{"formula": "CoPt5W2", "sg": "No. 38", "xc": "EAM (force field)", "mean atomic volume [Å³/atom]": 15}
{"formula": "Bi2CaLi2Na2", "sg": "No. 166", "xc": "PET-OMat-S (machine-learned potential)", "mean atomic volume [Å³/atom]": 27}
{"formula": "TaW3Al12", "sg": "Immm", "xc": "DFT-PBEsol", "mean atomic volume [Å³/atom]": 15}
{"formula": "Ca3Cu7Mg2", "sg": "No. 166", "xc": "DFT-r2SCAN", "mean atomic volume [Å³/atom]": 18}